Simulation summary

WC gives a Co atom occupying a Cu lattice site (Co$_{\mathrm{Cu}}$) (site 2 of 2) in Cu$_{2}$NiSnO$_{4}$ (#10) (x_Co = 12.5%) a net spin magnetization integrated over the cell of 10 μ_B and a maximum local spin moment of 2.009 μ_B.